{"formula": "rutile TiO2", "sg": "P42/mnm", "case": "Ru on Ti's site, charge 0, spin 1, about D2h symmetry, nucleus: O with 2 Ti at 1.91 to 1.97 Å and 1 Ru at 2.00 Å, 2.0 Å from the atom with the most spin, mean of 4 alike", "xc": "r²SCAN on HSE06 geometries", "remark": "in a test radical the isotropic part was over 25% off the all-electron value", "a_iso(¹⁷O) [MHz]": -3.70, "anisotropic ¹⁷O hyperfine coupling constant b (A∥ = a + 2b) [MHz]": -4.85}
{"formula": "hafnon (HfSiO₄)", "case": "nearest-neighbor Al_{Si}–N_{O} pair, charge +1, spin 1/2, about C1 symmetry, nucleus: O with 1 Si at 1.63 Å and 2 Hf at 2.16 to 2.29 Å, 2.65 Å from the atom with the most spin", "xc": "r²SCAN on HSE06 geometries", "remark": "this charge is never the stable one; in a test radical the isotropic part was over 25% off the all-electron value", "a_iso(¹⁷O) [MHz]": -4.95, "anisotropic ¹⁷O hyperfine coupling constant b (A∥ = a + 2b) [MHz]": -2.97}
{"formula": "monoclinic HfO₂", "case": "nearest-neighbor Ba_{Hf}–Cuᵢ pair, charge 0, spin 1/2, about C1 symmetry, nucleus: O with 1 Cu at 1.90 Å, 2 Hf at 2.02 to 2.13 Å and 1 Ba at 2.46 Å, 1.9 Å from the atom with the most spin", "xc": "PBEsol on HSE06 geometries", "a_iso(¹⁷O) [MHz]": -34.1, "anisotropic ¹⁷O hyperfine coupling constant b (A∥ = a + 2b) [MHz]": -17.6, "¹⁷O CQ [MHz]": -4.66, "net spin within the atom's Voronoi cell [electrons]": 0.107}
{"formula": "m-ZrO₂", "case": "Ag_{Zr}, charge -2, spin 1/2, about C1 symmetry, nucleus: O with 2 Zr at 1.99 to 2.08 Å and 1 Ag at 2.07 Å, 2.07 Å from the atom with the most spin", "xc": "DFT-HSE06", "a_iso(¹⁷O) [MHz]": -61.0, "anisotropic ¹⁷O hyperfine coupling constant b (A∥ = a + 2b) [MHz]": -21.3, "¹⁷O CQ [MHz]": -2.94, "quadrupolar asymmetry parameter ηQ": 0.19, "net spin within the atom's Voronoi cell [electrons]": 0.128, "s-orbital spin population in the atom's PAW sphere [electrons]": 0.008}
{"formula": "rock salt MgO", "case": "Na_{Mg}, charge 0, spin 1/2, about Cs symmetry, nucleus: O with 6 Mg at 2.09 to 2.13 Å, 2.9 Å from the atom with the most spin, mean of 2 alike", "xc": "r²SCAN on HSE06 geometries", "remark": "HSE06, which gave the structure, may spread the hole too far; its structure isn't quite that of the measured centre; in a test radical the isotropic part was over 25% off the all-electron value", "a_iso(¹⁷O) [MHz]": -3.86, "anisotropic ¹⁷O hyperfine coupling constant b (A∥ = a + 2b) [MHz]": -6.23}
{"formula": "alpha-Al₂O₃", "case": "S_{O}, charge +1, spin 1/2, about C2 symmetry, nucleus: O with 4 Al at 1.83 to 1.98 Å, 2.91 Å from the atom with the most spin, mean of 2 alike", "xc": "r²SCAN on HSE06 geometries", "remark": "this charge is never the stable one; in a test radical the isotropic part was over 25% off the all-electron value", "a_iso(¹⁷O) [MHz]": -2.67, "anisotropic ¹⁷O hyperfine coupling constant b (A∥ = a + 2b) [MHz]": -2.46}
{"formula": "antiferrodistortive TiSrO₃", "case": "Ru_{Ti}, charge -1, spin 1/2, about C4h symmetry, nucleus: O with 1 Ti at 1.84 Å, 1 Ru at 2.03 Å and 4 Sr at 2.75 to 2.78 Å, 2.03 Å from the atom with the most spin, mean of 2 alike", "xc": "PBEsol on HSE06 geometries", "remark": "some of the distortion may be the host's own", "a_iso(¹⁷O) [MHz]": -0.10, "anisotropic ¹⁷O hyperfine coupling constant b (A∥ = a + 2b) [MHz]": 0.67, "¹⁷O CQ [MHz]": -2.80, "net spin within the atom's Voronoi cell [electrons]": 0.001}
{"formula": "B4 ZnO", "case": "nearest-neighbor Li_{Zn}–N_{O} pair, charge -1, spin 1/2, about C3v symmetry, nucleus: O with 4 Zn at 1.96 to 2.02 Å, 3.07 Å from the atom with the most spin, mean of 3 alike", "xc": "r²SCAN on HSE06 geometries", "remark": "in a test radical the isotropic part was over 25% off the all-electron value", "a_iso(¹⁷O) [MHz]": -12.7, "anisotropic ¹⁷O hyperfine coupling constant b (A∥ = a + 2b) [MHz]": -4.64}
{"formula": "rutile GeO2", "sg": "P42/mnm", "case": "Fe on Ge's site, charge +1, spin 3/2, about D2h symmetry, nucleus: O with 1 Fe at 1.84 Å and 2 Ge at 1.90 to 1.97 Å, 1.84 Å from the atom with the most spin, mean of 4 alike", "xc": "r²SCAN on HSE06 geometries", "remark": "in a test radical the isotropic part was over 25% off the all-electron value", "a_iso(¹⁷O) [MHz]": -6.41, "anisotropic ¹⁷O hyperfine coupling constant b (A∥ = a + 2b) [MHz]": -6.06}
{"formula": "beta-Ga₂O₃", "sg": "C2/m, no. 12", "case": "nearest-neighbor Fe_{Ga}–Li_{Ga} pair, charge +1, spin 3, on the Ga site with 4 O at a mean 1.84 Å and the Ga site with 6 O at a mean 2.00 Å, about C1 symmetry, nucleus: O with 2 Ga at 1.89 to 2.01 Å and 1 Li at 1.92 Å, 3.54 Å from the atom with the most spin", "xc": "DD-PBE0 on HSE06 geometries", "a_iso(¹⁷O) [MHz]": -10.6, "anisotropic ¹⁷O hyperfine coupling constant b (A∥ = a + 2b) [MHz]": -21.0, "¹⁷O CQ [MHz]": -12.3, "net spin within the atom's Voronoi cell [electrons]": 0.820}
{"formula": "bixbyite In₂O₃", "sg": "Ia-3, no. 206", "case": "nearest-neighbor Hf_{In}–V_{In} pair, charge -1, spin 1/2, on the In site with 6 O at a mean 2.18 Å and the In site with 6 O at a mean 2.19 Å, about C1 symmetry, nucleus: O with 4 In at 2.16 to 2.22 Å, 2.66 Å from the atom with the most spin", "xc": "DD-PBE0 on HSE06 geometries", "remark": "this charge is never the stable one", "a_iso(¹⁷O) [MHz]": -6.09, "anisotropic ¹⁷O hyperfine coupling constant b (A∥ = a + 2b) [MHz]": -10.5, "net spin within the atom's Voronoi cell [electrons]": 0.057}
{"formula": "alpha-quartz SiO₂", "sg": "P3₂21, no. 154", "case": "nearest-neighbor Al_{Si}–Liᵢ pair, charge -1, spin 1/2, about C1 symmetry, nucleus: O with 2 Si at 1.66 to 1.73 Å and 1 Li at 1.83 Å, 1.73 Å from the atom with the most spin", "xc": "r²SCAN on HSE06 geometries", "remark": "this charge is never the stable one; in a test radical the isotropic part was over 25% off the all-electron value", "a_iso(¹⁷O) [MHz]": -163, "anisotropic ¹⁷O hyperfine coupling constant b (A∥ = a + 2b) [MHz]": -30.1}
{"formula": "cubic diamond (C)", "case": "nearest-neighbor Al_{C}–O_{C} pair, charge 0, spin 1/2, about Cs symmetry, nucleus: O with 2 C at 1.45 Å and 1 Al at 1.71 Å, part of the defect, 2.09 Å from the atom with the most spin", "xc": "DD-PBE0 on HSE06 geometries", "a_iso(¹⁷O) [MHz]": -182, "anisotropic ¹⁷O hyperfine coupling constant b (A∥ = a + 2b) [MHz]": -12.9, "¹⁷O CQ [MHz]": -10.9, "net spin within the atom's Voronoi cell [electrons]": 0.090}
{"formula": "C-type Y₂O₃", "case": "Sc_{Y}, charge +1, spin 1/2, on the Y site with 6 O at a mean 2.28 Å, about C1 symmetry, nucleus: O with 1 Sc at 2.29 Å and 3 Y at 2.34 to 2.64 Å, with the most spin", "xc": "DD-PBE0 on HSE06 geometries", "a_iso(¹⁷O) [MHz]": -40.1, "anisotropic ¹⁷O hyperfine coupling constant b (A∥ = a + 2b) [MHz]": -118, "¹⁷O CQ [MHz]": -15.1, "net spin within the atom's Voronoi cell [electrons]": 0.811}
{"formula": "ZrSiO₄", "sg": "I4₁/amd, no. 141", "case": "nearest-neighbor N_{O}–Y_{Zr} pair, charge 0, spin 1, about Cs symmetry, nucleus: O with 1 Si at 1.63 Å and 2 Zr at 2.15 to 2.30 Å, 2.6 Å from the atom with the most spin, mean of 2 alike", "xc": "DFT-HSE06", "a_iso(¹⁷O) [MHz]": -8.35, "anisotropic ¹⁷O hyperfine coupling constant b (A∥ = a + 2b) [MHz]": -5.70, "¹⁷O CQ [MHz]": -2.46, "quadrupolar asymmetry parameter ηQ": 0.73, "net spin within the atom's Voronoi cell [electrons]": 0.061, "s-orbital spin population in the atom's PAW sphere [electrons]": 0.002}
{"formula": "hexagonal La₂O₃", "case": "nearest-neighbor Hf_{La}–Hf_{La} pair, charge +1, spin 1/2, about C1 symmetry, nucleus: O with 1 Hf at 2.02 Å and 3 La at 2.46 to 2.72 Å, part of the defect, 2.02 Å from the atom with the most spin", "xc": "DD-PBE0 on HSE06 geometries", "remark": "this charge is never the stable one", "a_iso(¹⁷O) [MHz]": -9.27, "anisotropic ¹⁷O hyperfine coupling constant b (A∥ = a + 2b) [MHz]": -1.07, "¹⁷O CQ [MHz]": 0.92, "net spin within the atom's Voronoi cell [electrons]": 0.009}